DFT-r2SCAN run on MgPd₂As (Pnma), neutral Pd antisite on the Mg site (PdMg), 32-atom cell finished: mean outward relaxation of the nearest neighbours around the defect = -0.010 Å, maximum atomic displacement in the host lattice = 0.140 Å
DFT-PBEsol run on SrLa₂Ag(110) surface (P4mm), 5.3 Å film finished: workfunction = 2.66 eV
r²SCAN+rVV10 run on CoSb2O3Br2, Cl substituting for O (site 2 of 2) in a sheet, 1 in 12 (remark: not the ground state; doubtful) finished: electron affinity = 3.97 eV
MACE-MPA-0 (machine-learned potential) run on CoSn₂ (cobalt distannide) (I4/mcm), (101) surface plane, 6.1 Å film finished: surface energy γ = 0.80 J/m²
r²SCAN+SOC run on Sn2SSeTe2 (C2/m), neutral S-on-Sn antisite (next to 2 Se and 4 Te), 36-atom cell, from the pure elements (remark: doubtful: it includes the strain energy of another functional's geometry) finished: formation energy E_f = 1.79 eV
DFT-r2SCAN run on CaLa₂Zn(110) surface (P4mm), 10.3 Å film finished: density of states within about 0.2 eV of the Fermi energy = 1.102 states/eV per atom
DFT-HSE06 run on NaLiZnTe₂(112̄0) surface (P3m1), 8.8 Å film finished: calculated band gap = 2.70 eV
r²SCAN+rVV10 run on orthorhombic perovskite zinc metagermanate, Ag on the Zn site (AgZn), 1 in 8 finished: substitution energy = 4.07 eV
r²SCAN+D3(BJ)-ATM run on TaV₂W₃ (P4/mmm), Mo on the W site (Mo(W)) (next to 8 V and 6 W), 1 in 12 finished: substitution energy = -0.04 eV
N12 run on Y₂ScAlO₆(112̄0) surface (R3̄), 8.2 Å film finished: valence band maximum below the vacuum level = 5.84 eV
PET-OMat-S (machine-learned potential) run on Nb₂V₃Rh (P6₃/mmc) finished: K_0 = 186 GPa
DFT-r2SCAN run on Mg3Pd3Ga2 (Cmcm), (110) surface, 7.7 Å film finished: surface energy γ = 1.12 J/m²
DFT-PBEsol run on orthorhombic perovskite bismuth indate (Pna2₁) finished: calculated band gap = 2.80 eV
HSEsol run on KLi2AcBi2 (P-3m1), (11-20) surface, 4.9 Å film finished: electron affinity = 2.31 eV
DFT-HSE06 run on FeCo₅(101̄0) surface (P3̄m1), 10.2 Å film finished: calculated band gap = 0.00 eV
r²SCAN+D3(BJ)-ATM run on Lu2Zr2O7 (C2/m), (010) surface, 9.2 Å film finished: surface energy γ = 1.47 J/m²
MACE-MPA-0 (machine-learned potential) run on Pd₁₀Pb₂BiSb (I4/mmm) finished: K_0 = 111 GPa
DFT-PBEsol run on TaCo₂In (Fm3̄m), Sn on the In site (SnIn), 12.5% Sn finished: density of states within about 0.4 eV of the Fermi energy = 0.606 states/eV per atom, spin polarisation of the electronic states near the Fermi level = -25.07 %, total spin moment per cell = 16.29 μ_B, largest atomic spin magnetic moment = 1.022 μ_B
HSE12s run on BeHg₃Te₄ (P4̄3m) finished: calculated band gap = 1.03 eV
DFT-r2SCAN run on chalcopyrite cadmium germanium arsenide (I4̄2d), vanadium on the Ge site, 1 in 8 finished: lattice constant a = 5.976 Å, c lattice constant = 11.31 Å, ⟨d_NN⟩ (dopant site, 4-fold coordination) = 2.399 Å, lattice volume change on a per-atom basis = -0.240 %
DFT-PBEsol run on K2SrSnCl6 (R3), neutral Li interstitial, 30-atom cell, from the pure elements finished: formation energy E_f = -0.07 eV
OFR2 run on MoRu₄Al₃ (P4/mmm), neutral Ru vacancy (VRu), 32-atom cell, from the pure elements (remark: doubtful: it includes the strain energy of another functional's geometry) finished: formation energy E_f = 2.15 eV
DFT-r2SCAN run on Co₂AuCuSn₄(101̄0) surface (P3̄m1), 10.5 Å film finished: surface energy γ = 1.09 J/m²
WC+SOC run on Sc₃Pt₂, (101̄0)-oriented film, about 12 Å thick, with Ag for the outermost Pt finished: density of states within about 0.2 eV of the Fermi energy = 0.950 states/eV per atom
GFN1-xTB (tight binding) run on Sn2Ge5Si9 (P1), neutral Si vacancy (site 4 of 9), 32-atom cell finished: calculated HOMO-LUMO gap = 0.000 eV
rev-vdW-DF2 run on 1T-palladium diselenide finished: density of states within about 0.4 eV of the Fermi energy = 0.393 states/eV per atom
DFT-r2SCAN run on ordered Ta₀.₅Nb₁.₅MnRu₃ (I4mm) finished: density of states within about 0.4 eV of the Fermi energy = 0.506 states/eV per atom, spin polarisation of the electronic states near the Fermi level = 9.54 %, largest atomic spin magnetic moment = 3.999 μ_B, ΔE_mix vs. P4/mmm Ta₂MnRu₃ and P4/mmm Nb₂MnRu₃ = 0.038 meV per atom
DFT-PBEsol run on TiTaAlN(112̄0) surface (P6̄m2), 4.5 Å film finished: workfunction = 3.73 eV
DFT-r2SCAN run on CrCo₄ (C2/m), neutral interstitial H atom (Hᵢ), 30-atom cell (remark: doubtful: the cells may be in different spin or electronic states, so their differences needn't come from the stated change) finished: density of states within about 0.4 eV of the Fermi energy = 0.929 states/eV per atom, spin polarisation of the electronic states near the Fermi level = -53.37 %, total spin moment per cell = 33.5 μ_B, largest atomic spin magnetic moment = 2.769 μ_B
DFT-r2SCAN run on Hf3Ti2Se9Te (P3m1), Ta substituting for Hf (site 1 of 3), 1 in 9 finished: density of states within about 0.4 eV of the Fermi energy = 0.272 states/eV per atom
DFT-PBEsol run on Ba₂MgP₂(100) surface (Cmc2₁), 8.9 Å film finished: surface energy γ = 0.85 J/m²
DFT-r2SCAN run on RuInO₄, (001)-oriented film, about 8 Å thick (on the ordered crystal's own axes), with Se for the outermost O finished: density of states within about 0.2 eV of the Fermi energy = 0.406 states/eV per atom